{"compound": "LiBiZr₂Se₆", "space_group": "Pmm2", "system": "at p = 1 GPa", "method": "LDA", "remark": "doubtful: the gap is so narrow that the bands may be inverted", "average electron effective mass [m₀]": 0.58}
{"compound": "Ga₅AlN₆", "space_group": "R3", "system": "under uniaxial strain of -1% in the [0001] direction", "method": "r²SCAN+D3(BJ)", "average electron effective mass [m₀]": 0.22}
{"compound": "Lu2CH2", "space_group": "I-4m2", "system": "on the lattice of Y2CH2", "method": "GGA-PBEsol", "remark": "doubtful: the k-points may have missed a band edge, or a crossing of bands", "average electron effective mass [m₀]": 1.95}
{"compound": "Mg₅Zn₂O₇", "space_group": "C2/m", "system": "under uniaxial strain of +1.5% in the [010] direction", "method": "r²SCAN+D4", "average electron effective mass [m₀]": 0.34}